DFT results

With r2SCAN, we obtain for BaAu2GaAl (P4/nmm) an absorption cross section per particle volume (C_abs/V) for a small sphere immersed in water, 400 to 700 nm of 25 μm²/μm³ and an absorption cross section per particle volume (C_abs/V) for a small sphere immersed in water, 700 to 1350 nm of 4.0 μm²/μm³.